## B3 aluminum antimonide, scandium substituting for aluminum
HSE results
nearest-neighbor Sc-Sb distance (charge state 0): 2.79 Å
distance of the Sc atom from the lattice site, charge 0: 0.13 Å